Computed values

We ran rev-vdW-DF2 on ZnScInO4 (R3m) (at 8 GPa) and found that its mean electron mass is 0.28 electron masses.
We ran GFN1-xTB (tight binding) on willemite-II silicon nitride (+3.38% shear strain between [001] and [110]) (remark: doubtful) and found that its mean electron mass is 0.79 electron masses. Measurements on Si3N4 (amorphous) find an electron mass of 0.5 m_e (film, approximate value).
When pyrite-type platinum diphosphide (Pa-3) is calculated with PBEsol (remark: doubtful), the mean electron mass is 0.24 electron masses.
We ran PBEsol on Y2SnTiO6 (R32) (remark: doubtful) and found that its mean electron mass is 4.19 electron masses.
We ran PBE on NaZnHBr2 (Pmmm) (at 15 GPa) and found that its mean electron mass is 0.59 electron masses.
When zirconium titanate (ZrTiO4) (Pmn21) (+2.25% shear strain between [100] and [010]) is calculated with r2SCAN, the mean electron mass is 1.01 electron masses.
When ScInYN3 (P-3m1) (+0.75% biaxial strain in the (0001) plane) is calculated with PBE, the mean electron mass is 0.36 electron masses.
When InAl2N3 (P-3m1) (-1% biaxial strain in the (0001) plane) is calculated with LDA, the mean electron mass is 0.36 electron masses.
We ran rVV10 on ZnPbTe2 (P63mc) and found that its mean electron mass is 0.20 electron masses.
When LaNbO4 (Pmn21) is calculated with PBEsol (remark: doubtful), the mean electron mass is 3.85 electron masses.
When SnTi2Sr3O9 (P-3m1) is calculated with mBJ, the mean electron mass is 1.71 electron masses.
We ran r2SCAN on HgCa2B2O6 (R-3m) and found that its mean electron mass is 0.36 electron masses.
We ran PBE on ZrTi3O8 (Pmm2) (remark: doubtful) and found that its mean electron mass is 1.37 electron masses.
When rock-salt strontium sulfide (Fm-3m) (at 6 GPa) is calculated with LDA, the mean electron mass is 0.38 electron masses.
We ran mBJ on anatase-type tin dioxide (I41/amd) and found that its mean electron mass is 0.30 electron masses. Experimentally, SnO2 (P42/mnm) has an electron mass of 0.3 m_e (density-of-states).
When SnSi4Ge5 (I-4) (-0.5% uniaxial strain along [001]) is calculated with r2SCAN (remark: doubtful), the mean electron mass is 0.27 electron masses.
We ran GFN1-xTB (tight binding) on Si5Ge3 (P-43m) (+1.2% biaxial strain in the (111) plane) (remark: doubtful: the gap is so narrow that the bands may be inverted) and found that its mean electron mass is 0.32 electron masses.
We ran PBEsol on cubic cesium antimonide (Fm-3m) (at 2 GPa) and found that its mean electron mass is 0.36 electron masses.
When MgCd4Se2Te3 (I-4m2) (-0.75% uniaxial strain along [110]) is calculated with PBEsol, the mean electron mass is 0.07 electron masses.
When BiNbK2O6 (Fm-3m) is calculated with PBEsol, the mean electron mass is 0.25 electron masses.
When ZrHf3O8 (I-42m) (-1% uniaxial strain along [001]) is calculated with PBEsol, the mean electron mass is 0.78 electron masses.
We ran optB88-vdW on NbTaO5 (P21/m) and found that its mean electron mass is 0.59 electron masses.
We ran r2SCAN+rVV10 on Co2HfWO8 (Amm2) (remark: not the ground state) and found that its mean electron mass is 3.10 electron masses.
When Li2SnF6 (P-31m) is calculated with PBE, the mean electron mass is 0.80 electron masses.
When Nb2KNaO6 (R3) is calculated with mBJ, the mean electron mass is 0.86 electron masses.
When GeSi3O8 (Cmmm) is calculated with rev-vdW-DF2, the mean electron mass is 0.39 electron masses.
When Ag2NaAsS4 (I-42m) is calculated with LDA, the mean electron mass is 0.18 electron masses.
When LuScSi2O7 (C2/c) (C2 order with 33% unlike pairs) is calculated with r2SCAN, the mean electron mass is 2.90 electron masses.
We ran PBE+D3(BJ) on bismuth telluride (Bi2Te3) (R-3m) (remark: doubtful: the gap is so narrow that the bands may be inverted) and found that its mean electron mass is 0.08 electron masses. In experiments on it, the electron mass is 0.58 m_e (tetradymite, density-of-states).
We ran PBE on scandium disilicate (Sc2Si2O7) (C2/m) (on the lattice of In2Si2O7) and found that its mean electron mass is 2.23 electron masses.
When Ge2SSe (P21/m) (+2.4% biaxial strain in the (001) plane) is calculated with LDA, the mean electron mass is 0.25 electron masses.
When Cd5HgS3Se3 (Cm) (+1% biaxial strain in the (001) plane) is calculated with PBE, the mean electron mass is 0.05 electron masses.